Simulation summary

1. Fe2SbTe [P-6m2], +1.6% [0001] uniaxial strain, lateral dimensions fixed: GGA-PBEsol nearest-neighbor distance averaged over all atoms 2.558 Å, shortest Sb–neighbor distance in the first coordination shell 2.612 Å, maximum first-shell Sb–neighbour separation r_max 2.612 Å
2. MnFePt6 intermetallic [P4/mmm], in the MnFeNi6 lattice: GGA-PBE nearest-neighbor distance averaged over all atoms 2.513 Å, average distance from the Pt site to its 12 nearest neighbors 2.516 Å
3. Ge3S5Se, two-dimensional crystal: GGA-PBE nearest-neighbor distance averaged over all atoms 2.439 Å, separation of the outermost nuclei along the surface normal 2.966 Å, cell parameter a 3.480 Å, lattice parameter b 18.03 Å, average distance from the Ge site to its 6 nearest neighbors 2.456 Å
4. Fe3Pt2Co3 [P-4m2], +1% biaxial strain in the (001) plane, other dimensions held: GGA-PBE nearest-neighbor distance averaged over all atoms 2.614 Å, shortest Pt–neighbor distance in the first coordination shell 2.607 Å, maximum first-shell Pt–neighbour separation r_max 2.663 Å
5. MoFeIr2B2 [Pmn21], +2% biaxial strain in the (010) plane, other dimensions held: GGA-PBEsol nearest-neighbor distance averaged over all atoms 2.274 Å, shortest Ir–neighbor distance in the first coordination shell 2.166 Å, maximum first-shell Ir–neighbour separation r_max 2.270 Å
6. cadmium tin sulfide (CdSnS3) [R32], +4.5% shear deformation between [0001] and [11-20]: GGA-PBEsol nearest-neighbor distance averaged over all atoms 2.549 Å, shortest Cd–neighbor distance in the first coordination shell 2.535 Å, maximum first-shell Cd–neighbour separation r_max 2.882 Å
7. tin diselenide [I-42d], in the SnS2 lattice: r²SCAN nearest-neighbor distance averaged over all atoms 2.528 Å, average distance from the Se site to its 2 nearest neighbors 2.528 Å
8. IrNiSi2 [Pmm2], +2% biaxial strain in the (001) plane, other dimensions held: GGA-PBEsol nearest-neighbor distance averaged over all atoms 2.378 Å, shortest Ni–neighbor distance in the first coordination shell 2.315 Å, maximum first-shell Ni–neighbour separation r_max 2.964 Å
9. Zr2Ag [I4/mmm], +2% uniaxial strain along [100], other dimensions held: GGA-PBE nearest-neighbor distance averaged over all atoms 3.059 Å, shortest Ag–neighbor distance in the first coordination shell 3.059 Å, maximum first-shell Ag–neighbour separation r_max 3.328 Å
10. scandium gallium nitride (Sc3GaN4) [P4/mmm], +1.2% shear deformation between [100] and [001]: r²SCAN nearest-neighbor distance averaged over all atoms 2.167 Å, shortest Ga–neighbor distance in the first coordination shell 2.151 Å, maximum first-shell Ga–neighbour separation r_max 2.228 Å
11. ScBiAl2O6 [R3], +3% biaxial strain in the (0001) plane, other dimensions held: GGA-PBE nearest-neighbor distance averaged over all atoms 2.006 Å, shortest O–neighbor distance in the first coordination shell 1.920 Å, maximum first-shell O–neighbour separation r_max 2.401 Å
12. Ba3ZrSn2O9 [Cmmm], -2.25% biaxial strain in the (001) plane, other dimensions held: GGA-PBE nearest-neighbor distance averaged over all atoms 2.225 Å, shortest Ba–neighbor distance in the first coordination shell 2.876 Å, maximum first-shell Ba–neighbour separation r_max 2.953 Å